Simulation summary

HISS+SOC gives AuAg2Li3F6 (C2/m) a calculated lowest direct bandgap of 4.046 eV, a G_Hill of 16.92 GPa, a modulus of elasticity (Hill average) of 45.97 GPa, a Poisson's ratio (Voigt–Reuss–Hill average) of 0.358, an aggregate compressional wave velocity V_P of 3.530 km/s and a transverse sound velocity v_t of the polycrystalline aggregate of 1.659 km/s.